Calculations on the initial uptake of HfCl4 after the inhibitor butanal (100 Pa; a full layer wherever it stays) on pair of bare Ru(0001) and, as its reference, amorphous HfO2 with 6.7 OH/nm² (10 Pa precursor partial pressure) with transition-state theory on optB88-vdW//r2SCAN+rVV10 (no better than guessing on published processes) (remark: r2SCAN+rVV10 missed its lab check on sticking probabilities; first steps on ideal surfaces, not a film's selectivity; one patch of a glass that a learned potential made; this approach missed its lab check on selectivity; uptake on HfO2 is rough; uptake on Ru(0001) is rough) yield a log10 of the uptake rate ratio of Ru(0001) to HfO2 at 150 °C of -0.2, a log10 of the uptake rate ratio of Ru(0001) to HfO2 at 250 °C of -0.7 and a log10 of the uptake rate ratio of Ru(0001) to HfO2 at 350 °C of -1.2.